Computed values

crystal  space group  method  remark  highest optical phonon frequency at Γ [cm-1]
GaAl₂PN₂  P3m1, no. 156  PET-OMAD-S (machine-learned potential)  without LO-TO splitting  659
CaIn₂SnO₆  R3, no. 146  PET-OMat-S (machine-learned potential)  without LO-TO splitting  571